Simulation summary

DD-PBE0 on HSE06 geometries predicts that platinum substituting for silicon (Pt$_\text{Si}$) in quartz (silica) in No. 154 (0 charge state, S = 1, near-C2 symmetry) has a net spin on all the O atoms of 0.90 electrons, a net spin on all the Pt atoms of 1.09 electrons and a net spin on all the Si atoms of 0.01 electrons.
DD-PBE0 on HSE06 geometries gives yttrium substituting for titanium (Y$_\text{Ti}$) in anatase titanium dioxide (spin-1 defect with charge +1, near-D2d geometry) (remark: a lower, rearranged state exists) a net spin on all the O atoms of 2.09 electrons, a net spin on all the Ti atoms of -0.09 electrons and a net spin on all the Y atoms of 0.00 electrons.